With DFT-HSE06, we obtain for the scandium-boron pair (Sc$_\text{Si}$–B$_\text{Si}$) in 4H-SiC (4H polytype, charge -1, spin 1/2, on the hexagonal site of Si and the quasi-cubic site of Si, about Cs symmetry, nucleus: C with 1 B at 1.74 Å and 3 Si at 1.89 Å, 2.71 Å from the atom with the most spin, mean of 2 alike) a principal ¹³C hyperfine value (smallest in size) of 11.7 MHz, a principal ¹³C hyperfine value (middle in size) of 11.9 MHz, a principal ¹³C hyperfine value (largest in size) of 20.4 MHz and a core-polarization part of the isotropic ¹³C hyperfine coupling of -2.57 MHz.
Calculations on the nitrogen-boron pair (N$_\text{C}$–B$_\text{C}$) in cubic diamond (C) (charge -1, spin 1/2, about Cs symmetry, nucleus: C with 4 C at 1.48 to 1.55 Å, 1.48 Å from the atom with the most spin) with DFT-HSE06 yield a principal ¹³C hyperfine value (smallest in size) of -19.7 MHz, a principal ¹³C hyperfine value (middle in size) of -21.7 MHz, a principal ¹³C hyperfine value (largest in size) of -22.7 MHz and a core-polarization part of the isotropic ¹³C hyperfine coupling of 3.15 MHz.